orthorhombic Zn$_2$TaN$_3$ (space group Cmc2$_1$), neutral Ta-site vacancy
functional: r²SCAN
change of the net moment by a vacancy: 1 μB

trigonal FeTa$_2$S$_6$ (space group P$\bar{3}$1m)
functional: r²SCAN
calculated band gap: 0.00 eV

YZr4N6 (space group C2/m)
functional: r2SCAN+rVV10
formation energy: -1.86 eV/atom

orthorhombic Sr$_3$PdSb$_2$ (space group Pnma)
functional: r2SCANh
formation energy: -1.21 eV/atom

tetragonal Y$_3$Sn$_6$N$_{11}$ (space group P4bm)
functional: r2SCAN+rVV10
volume: 16.0 Å³/atom

rhombohedral Mn$_4$Co$_3$ (space group R$\bar{3}$)
functional: r²SCAN
spin polarisation of the current, negative for the minority spin: 71 %
lowest plasma frequency of any direction: 2.62 eV
highest plasma frequency of any direction: 3.08 eV
resistivity times mean free path: 17.9 10⁻¹⁶ Ω m²
resistivity times mean free path, along the best axis: 15.6 10⁻¹⁶ Ω m²
resistivity times mean free path, along the worst axis: 19.3 10⁻¹⁶ Ω m²

BeGeAsP (space group I212121)
functional: HSE06 with spin-orbit coupling where it matters, at 300 K
density-of-states mass of the holes in HSE06: 0.36 mₑ

orthorhombic YGa (space group Cmcm)
functional: r²SCAN
net magnetic moment: 0.12 μB/atom